Formula & Space group & Functional & Resistivity times mean free path along worst axis [×10⁻¹⁶ Ω m²] \\
\hline
Ta$_4$NiGa & P4/mcc & r²SCAN & 31.9 \\